Simulation summary

## GeMgN2 in P3m1
GGA-PBEsol results
bulk modulus: 139 GPa

## AlAsSZn in R3m
PET-OMAD-S (machine-learned potential) results
bulk modulus: 70 GPa

## Li3AgBr2 in I4/mmm
GGA-PBEsol results
bulk modulus: 26 GPa

## Al2NiSrZn in I4mm
HSE results
bulk modulus: 63 GPa

## BHf3In in Pm-3m
PET-MAD-S 1.6 (machine-learned potential) results
bulk modulus: 126 GPa

## AgAsPd2 in Fm-3m
GAM results
bulk modulus: 102 GPa

## BiCsS2 in R3m
GGA-PBEsol results
bulk modulus: 40 GPa

## AgCuV3 in I4mm
GGA-PBEsol results
bulk modulus: 175 GPa

## TiVSi in P4/nmm
MACE-MPA-0 (machine-learned potential) results
remark: doubtful: the cell is unstable against strain in DFT
bulk modulus: 138 GPa

## AsClSr2 in R-3m
AM05 results
bulk modulus: 32 GPa

## CaCdF4 in P4/mmm
PET-OMAD-S (machine-learned potential) results
bulk modulus: 98 GPa

## ZrCdAg2 in I-4m2
PET-OMAD-S (machine-learned potential) results
bulk modulus: 107 GPa

## Ca2PtSn in P4/mmm
PET-OMAD-S (machine-learned potential) results
bulk modulus: 50 GPa

## Co2SiGe2 in P-3m1
HSE results
bulk modulus: 180 GPa

## Ca6S5Se in C2/m
PET-OMAD-S (machine-learned potential) results
bulk modulus: 59 GPa

## PdCu in R-3m
PET-OMAD-S (machine-learned potential) results
bulk modulus: 172 GPa

## La2ZnO2 in I4/mmm
vdW-DF-cx results
bulk modulus: 65 GPa

## S2Te2VW in P-6m2
rVV10 results
bulk modulus: 44 GPa

## Ta4W5 in C2/m
EAM (force field) results
bulk modulus: 247 GPa

## CsI3Zn in Cmc21
LDA results
bulk modulus: 13 GPa

## SrCd2C3N6 in C2/m
PET-OMAD-S (machine-learned potential) results
bulk modulus: 79 GPa

## AuInPd in C2/m
MACE-MPA-0 (machine-learned potential) results
bulk modulus: 107 GPa

## CoFeInTi in F-43m
LDA results
bulk modulus: 207 GPa

## NaSbO2 in C2/c
PET-OMat-S (machine-learned potential) results
bulk modulus: 33 GPa